r2SCAN gives lithium replacing hafnium (Li(Hf)) in m-hafnium oxide (charge -1, C1 symmetry, local vibrational mode: the only one, mainly a stretch of O-O) (remark: its lab check passed, but had no case like this; may lie within the host's longitudinal optical band) a Δω_harm (¹⁶O → ¹⁸O at the defect O) of -23.6 cm^-1 and a ν_harm(¹⁸O) − ν_harm(¹⁶O) for substitution of one oxygen atom 1.49 Å from the O of the defect of -24.6 cm^-1.
r2SCAN gives silicon replacing indium neighboring zinc replacing indium (Si(In)–Zn(In)) in bixbyite indium oxide (Ia3̄, #206) (charge 0, C1 symmetry, local vibrational mode: the 2nd highest of 4 found about its light atoms, mainly a stretch of O-Si) (remark: its lab check passed, but had no case like this; the structure may be metastable in r2SCAN) a change in harmonic wavenumber when the defect's silicon-28 atom is replaced by silicon-30 of -4.8 cm^-1 and a ¹⁶O → ¹⁸O isotope shift of the harmonic frequency for an O atom 1.69 Å from the defect Si atom of -14.6 cm^-1.
r2SCAN gives Fe on Ga's site next to interstitial N in wurtzite GaN (P63mc) (charge 0, Cs symmetry, local vibrational mode: the 4th highest of 4, mostly of atoms other than the defect's N, in a phonon gap) (remark: its lab check passed, but had no case like this) a harmonic ¹⁴N → ¹⁵N isotope shift for the defect N atom of -1.3 cm^-1 and a ¹⁴N → ¹⁵N isotope shift of the harmonic frequency for an N atom 1.32 Å from the defect N atom of -8.8 cm^-1.
r2SCAN predicts that tin replacing germanium neighboring a fluorine interstitial (Sn(Ge)–Fᵢ) in zinc-blende SiGe (an ordered alloy, charge -1, C3v symmetry, local vibrational mode: the highest of 3, mainly a stretch of Si-F) (remark: may depend on the cell's size and k-points) has a change in harmonic wavenumber when one silicon-28 atom 1.80 Å from the defect's fluorine is replaced by silicon-30 of -4.0 cm^-1.